DFT results

the reaction CH3CH* → CH2CH* + H* on Al/Ir-terminated IrAl(110) by optB88-vdW//rev-vdW-DF2 (remark: not checked against measurements) => surface reaction energy ΔE, each adsorbate in its own cell -0.38 eV
Cl* + HI* → I* + HCl* on Co(0001) by rev-vdW-DF2 (remark: not checked against measurements) => surface reaction energy ΔE, each adsorbate in its own cell -0.24 eV
Al(CH₃)₃(a) → Al(CH₃)₂(a) + CH₃(a), CoAl(110), Al/Co termination by optB88-vdW//rev-vdW-DF2 (remark: this method puts whole depositions too far uphill) => surface reaction energy ΔE, each adsorbate in its own cell -0.59 eV
NbH* dissociation to Nb* and H* on the Si-terminated NbSi₂(101̄2) surface by optB88-vdW//rev-vdW-DF2 (remark: this method puts whole depositions too far uphill; the surface itself rearranges) => surface reaction energy ΔE, each adsorbate in its own cell -0.04 eV